Simulation summary

Crystal, Symmetry, System, Theory, Result
SrN2, I4/mmm, on the lattice of CaN2, RPBE, electronic density of states near the Fermi level (within about 0.2 eV) 0.466 states/eV per atom; Fermi-surface average of vF 5.576 10⁵ m/s
PbSiCl₆, P312, +0.75% shear strain between [11-20] and [0001], PBE+D3(BJ), average nearest-neighbor distance 2.319 angstrom; distance from lead to the closest atom in its first coordination shell 2.884 angstrom; first-shell Pb bond distance (max.) 2.886 angstrom
LiPSe₂, Cc, +2.4% biaxial strain in the (100) plane, SCAN, calculated lowest direct bandgap 1.367 eV
Ge₂SiC, Pmm2, -2% uniaxial strain along [010], RPBE, electronic density of states near the Fermi level (within about 0.2 eV) 0.236 states/eV per atom; Fermi-surface average of vF 9.133 10⁵ m/s
Ge3C, P-4m2, -, PBEsol, C44 77.47 GPa; ν (Hill average) 0.253; calculated Vickers hardness (empirical relation) 9.501 GPa; polycrystalline longitudinal elastic wave velocity vl 5.798 km/s; polycrystalline transverse sound velocity 3.336 km/s; Debye temperature from elastic constants 430.0 K
WTaTe₈, P422, -1% uniaxial strain along [001], PBE, electronic density of states near the Fermi level (within about 0.2 eV) 0.396 states/eV per atom; strain energy per atom 1.026 meV per atom; uniaxial stress σ (positive in tension) -0.913 GPa
AlY₃N₄, R3̄m, -, r2SCAN, V/N 13.1 Å3/atom
Bi₄Te₂Se, R3̄m, "+1.6% uniaxial strain along [1-100], other dimensions held", PBE+D3(BJ), average nearest-neighbor distance 3.073 angstrom; distance from bismuth to the closest atom in its first coordination shell 3.054 angstrom; first-shell Bi bond distance (max.) 3.118 angstrom